{"formula": "Cs₄NiAs₂", "sg": "R3̄m", "xc": "r2SCAN+rVV10", "largest spin moment within a sphere [μB]": 1.08}